Simulation summary

We ran r²SCAN on a two-dimensional (2D) nanosheet of InBr and found that its ionization potential is 5.38 eV. When a two-dimensional (2D) nanosheet of SnSe (on the lattice of GeSe) is calculated with rev-vdW-DF2, the ionization potential is 4.25 eV. We ran r²SCAN on a sheet of WMoSe4 (+3% biaxial strain in its plane) and found that its ionization potential is 5.49 eV. We ran HSEsol on a two-dimensional (2D) nanosheet of WMoS4 (+1.5% uniaxial strain in its plane, at right angles to a shortest lattice vector) and found that its ionization potential is 6.30 eV. When a two-dimensional (2D) nanosheet of Sb2Ge3O9 (+0.5% uniaxial strain in its plane, at right angles to a shortest lattice vector) is calculated with LAK, the ionization potential is 6.66 eV. When a two-dimensional (2D) nanosheet of NbReS2Te2 (+3.6% biaxial strain in its plane) is calculated with GGA-PBE (remark: doubtful), the ionization potential is 4.21 eV. When a two-dimensional (2D) nanosheet of HgPbSe2 is calculated with r²SCAN (remark: doubtful), the ionization potential is 6.10 eV. We ran DFT-LDA on a two-dimensional (2D) nanosheet of MgI2 and found that its ionization potential is 6.47 eV. We ran rev-vdW-DF2 on a sheet of GeSb2Se4 (-1.6% biaxial strain in its plane) (remark: doubtful) and found that its ionization potential is 4.95 eV. We ran r²SCAN on a two-dimensional (2D) nanosheet of Sb2STe2 (+1.2% biaxial strain in its plane) and found that its ionization potential is 5.51 eV. When a two-dimensional (2D) nanosheet of HfSSe is calculated with GGA-PBEsol, the ionization potential is 5.73 eV. When a sheet of Cu2WS4 (+4% uniaxial strain in its plane, at right angles to a shortest lattice vector, other dimensions held) is calculated with PW91+U, the ionization potential is 5.99 eV. We ran HSEsol on a two-dimensional (2D) nanosheet of Ga4Se3S and found that its ionization potential is 6.54 eV. When a two-dimensional (2D) nanosheet of ZrHfN2Cl2 is calculated with GGA-PBEsol (remark: doubtful), the ionization potential is 6.66 eV. When a sheet of GeTaVS6 (+6% uniaxial strain in its plane, at right angles to a shortest lattice vector) is calculated with DFT-LDA, the ionization potential is 5.84 eV. When a sheet of GeSb2SeTe3 is calculated with HSE (remark: doubtful), the ionization potential is 5.29 eV. When a two-dimensional (2D) nanosheet of Y2MgH8 is calculated with r²SCAN, the ionization potential is 7.08 eV. We ran GGA-PBE on a two-dimensional (2D) nanosheet of WSe2 and found that its ionization potential is 5.09 eV. When a two-dimensional (2D) nanosheet of SnZrS2Se2 (+3% biaxial strain in its plane) is calculated with GGA-PBEsol, the ionization potential is 6.10 eV. We ran RPBE on a sheet of TiSn2S6 and found that its ionization potential is 6.31 eV. When a two-dimensional (2D) nanosheet of ZrHf2S4Se2 (+1.6% uniaxial strain along a shortest lattice vector) is calculated with GGA-PBEsol, the ionization potential is 6.06 eV. We ran HSEsol on a sheet of GeSe (remark: doubtful) and found that its ionization potential is 6.14 eV. We ran HSE06@PBE on a sheet of BiSb3S6 (remark: doubtful) and found that its ionization potential is 6.37 eV. When a two-dimensional (2D) nanosheet of CuLiBr2 (-0.5% uniaxial strain in its plane, at right angles to a shortest lattice vector) is calculated with DFT-LDA (remark: doubtful: the reference from which the result counts may be unsound), the ionization potential is 5.69 eV. We ran LAK on a two-dimensional (2D) nanosheet of Al2MgH8 (+1.5% biaxial strain in its plane) and found that its ionization potential is 8.21 eV. When a sheet of MnZnPCl is calculated with GGA-PBE (remark: not the ground state; doubtful), the ionization potential is 4.67 eV. We ran GGA-PBE on a two-dimensional (2D) nanosheet of MoO2 (+4% biaxial strain in its plane) and found that its ionization potential is 6.38 eV. When a sheet of WTeO is calculated with HSE, the ionization potential is 4.06 eV. We ran LAK on a sheet of GeBiSbTe4 (remark: doubtful) and found that its ionization potential is 5.08 eV. We ran r²SCAN on a sheet of BeSiCSe (on the lattice of BeSiCTe) (remark: doubtful) and found that its ionization potential is 5.46 eV. When a two-dimensional (2D) nanosheet of PtTe2 is calculated with HSE, the ionization potential is 5.06 eV. When a sheet of HfZrS2Se2 (+1.5% biaxial strain in its plane) is calculated with GGA-PBE, the ionization potential is 6.01 eV.